Computed values

amorphous HfO2 with 6.7 F per nm², reaction [C4H9S]* + MoO2Cl2 → Cl* + [C4H9S]MoO2Cl at a full inhibitor layer of butanethiol (bound by BuSH + F* → C4H9S* + HF; 4.2 per nm²), less one molecule per cell,, 1.19 nm² cell, gas at 10 Pa
functional: transition-state theory on ωB97M-V//r²SCAN+rVV10
remark: not checked against measurements; one patch of a glass that a learned potential made; other bonds change too; the slab has a lower form; with estimated vibrations
Arrhenius activation energy of desorption of the gaseous product (400 °C): 1.32 eV
log10 of the rate constant of desorption of the gaseous product in s⁻¹ (400 °C): 9.7

a-SiO2 (4.1 OH/nm²), reaction C8H11O2Si* + H2O → C8H12O3Si + H* at a full inhibitor layer of trimethoxy(phenyl)silane (bound by SiPh(OMe)3 + H* → SiC8H11O2* + CH4O; 2.1 per nm²), 1.45 nm² cell, gas at 10 Pa
functional: transition-state theory on rev-vdW-DF2//r²SCAN+rVV10
remark: r2SCAN+rVV10 missed its lab check on layers' densities and losses; one patch of a glass that a learned potential made; the slab has a lower form
Arrhenius activation energy of desorption of the gaseous product (250 °C): 0.71 eV
log10 of the rate constant of desorption of the gaseous product in s⁻¹ (250 °C): 12.1